DFT results

[HSE] ZrTiAs2 (P-3m1), (11-20) surface, 9.2 Å film (remark: doubtful: it includes the strain energy of another functional's geometry): surface energy per unit area = 1.5 J/m^2
[GGA-PBEsol] Pd₂BaGe (P6₃/mmc, No. 194), neutral point defect v_Ge, vs. pure elements, 32 atoms/cell: energy of formation = 2.5 eV
[r²SCAN+rVV10] AlIrSc₂ (P4/mmm, No. 123), (110) surface plane, 4.7 Å thick film: near-Fermi-level density of states (DOS, window half-width ≈ 0.2 eV) = 0.844 states/eV per atom
[HSE06+D3] Sb₂SnTeSe₄ (P1, No. 1): mean atomic volume = 35 Å³/atom
[r²SCAN] La₃Sr₃Na₃O₂F₁₆ (P1, No. 1), mid pair: net spin magnetic moment per cell = 2 μ_B, largest atomic spin magnetic moment = 0.910 μ_B, E_int of the pair (< 0 for attraction) = 0.002 eV
[r²SCAN+rVV10] Ba2LiOsO6 (Fm-3m), neutral Ba vacancy, 40-atom cell: near-Fermi-level density of states (DOS, window half-width ≈ 0.4 eV) = 0.426 states/eV per atom
[r²SCAN+D4] In₆N₃PAs₂ (P3m1, No. 156), point defect Mg_In (site 1 of 6), substitution level 1/18: near-Fermi-level density of states (DOS, window half-width ≈ 0.4 eV) = 0.140 states/eV per atom
[r²SCAN+SOC] MoVTaC₂ (R3m, No. 160): enthalpy of formation = -0.5 eV atom⁻¹
[SevenNet-0 (machine-learned potential)] Cu₃AgRh₂ (P4/mmm, No. 123): mean atomic volume = 14 Å³/atom
[GGA-PBEsol] TaTiO₄ (Cmm2, No. 35), point defect Pt_Ti (site 2 of 3), substitution level 1/6: near-Fermi-level density of states (DOS, window half-width ≈ 0.4 eV) = 0.363 states/eV per atom, spin polarisation of the electronic states near the Fermi level = 25.54 %, net spin magnetic moment per cell = 2.49 μ_B, largest atomic spin magnetic moment = 0.496 μ_B
[GGA-PBEsol] In₂AuCuZr₂ (P4̄m2, No. 115): reflectivity at 589 nm = 52.80 %, RI at 589 nm = 4.217, extinction coefficient k at 589 nm = 2.919, extinction coefficient k at 193 nm = 2.408
[r²SCAN] PtRh₄Ti₅ (P4/mmm, No. 123), (101) surface plane, 11.4 Å thick film: nearest-neighbor distance averaged over all atoms = 2.587 Å, distance between the top and bottom atomic planes of the slab = 10.59 Å, minimum interatomic distance = 2.492 Å
[GGA-PBEsol] W₃Fe (Fm3̄m, No. 225): θ_D from the mean sound velocity = 356.6 K
[LDA] SnSrK₂Cl₆ (R3, No. 146), neutral point defect Sr_K (site 1 of 2), vs. pure elements, 30 atoms/cell (remark: doubtful: it includes the strain energy of another functional's geometry): energy of formation = -0.2 eV
[r²SCAN+D3(BJ)] Sc3As2 (Pnma), (010) surface, 7.7 Å film: workfunction = 3.5 eV
[GGA-PBEsol] MnTaTi (I4mm, No. 107), (110) surface plane, 10.7 Å thick film: workfunction = 4.5 eV